crystal	space group	case	functional	ionization potential [eV]
thallium monosulfide (TlS)	R-3m	(0001) surface	r2SCAN	4.4
MoSI	F-43m	(100) surface	r2SCAN	5.2
tetragonal LaOCl	P4/nmm	(001) surface	r2SCAN	7.5
BaSe2S	P2_1	(10-1) surface	r2SCAN	4.7
MgBeO2	I-42d	(110) surface	r2SCAN	6.0
Na2CuP	Cmcm	(100) surface	r2SCAN	2.3
Na2ReO3	P6_3/mcm	(10-12) surface	r2SCAN	4.3
YInTe3	Ama2	(010) surface	r2SCAN+rVV10	5.7